DFT results

Within HISS, monoclinic Al$_3$Cd$_3$O$_2$SSb$_3$ in #8 is found to have an energy of mixing from CdAlSbS and CdAlSbO in the R3m structure of 3.449 meV/atom.